Simulation summary

thortveitite-type Sc₂Si₂O₇, under biaxial strain of -3% in the (100) plane
functional: DFT-PBEsol
ε(0): 10

AgKO₂ [No. 63]
functional: DFT-r2SCAN
ε(0): 7

Cd2AlBiO6 [R3], on the lattice of Mg2AlBiO6
functional: DFT-r2SCAN
ε(0): 18

InMg₂NaS₄ [No. 121]
functional: DFT-PBEsol
ε(0): 7

Cd₃MgTe₃S [No. 8]
functional: DFT-r2SCAN
ε(0): 10

Ta₂O₅ [No. 65], applied [001]–[100] shear of +1.5%
functional: DFT-r2SCAN
remark: doubtful: two programs disagree under PBEsol
ε(0): 256
experiment: unstrained Ta2O5 (phase not stated): static permittivity = 25 (298 K, approximate)

Pd₂CaRaO₆ [No. 156]
functional: DFT-PBEsol
ε(0): 15

Ca₂SrO₃ [No. 164], under 6 GPa
functional: DFT-PBEsol
ε(0): 15

Be₄Mg₂SeS₅ [No. 1]
functional: DFT-r2SCAN
ε(0): 7

BeCs₄Sb₂ [No. 166]
functional: DFT-PBEsol
ε(0): 9

MgSiO₃ post-perovskite, uniaxial [010] strain of +2%, laterally clamped
functional: DFT-r2SCAN
ε(0): 15
experiment: unstrained MgSiO3 (phase not stated): static permittivity = 6 (ceramic, at 1 MHz)

Zr₂CaSeO₈ [No. 65]
functional: DFT-PBEsol
ε(0): 24

CuBiW2O8 [P1], +0.5% biaxial strain in the (001) plane
functional: DFT-r2SCAN
ε(0): 44

Al₂InN₃ [No. 156], under biaxial strain of +1.5% in the (10-10) plane
functional: DFT-r2SCAN
remark: doubtful
ε(0): 10

Ta₂Li₂SeS₃ [No. 156], uniaxial [1-100] strain of +1.5%
functional: DFT-r2SCAN
ε(0): 14

SnBaO₃ [No. 148]
functional: DFT-r2SCAN
ε(0): 12
experiment: SnBaO3 (cubic perovskite, Pm-3m): static permittivity = 18

CaLiCl₃ [No. 161]
functional: DFT-r2SCAN
ε(0): 9

Ba₄PoTe₃ [No. 221], under biaxial strain of +2.4% in the (001) plane
functional: DFT-r2SCAN
ε(0): 13

NaCsPH [No. 156], under 1 GPa
functional: DFT-PBEsol
ε(0): 10

In₂CaO₄ [No. 63]
functional: r2SCAN+D3(BJ)-ATM
ε(0): 17

Au₂BaO₄ [No. 88], uniaxial [001] strain of +2.4%, laterally clamped
functional: DFT-PBEsol
ε(0): 11

A-type Y2O3 [P-3m1]
functional: DFT-r2SCAN
ε(0): 19
experiment: Y2O3 (Ia-3): static permittivity = 15 (gate dielectric)

Al₂Na₂P₂S [No. 12]
functional: DFT-PBEsol
ε(0): 14

Li2MgGeSe3S [P1]
functional: DFT-PBEsol
ε(0): 8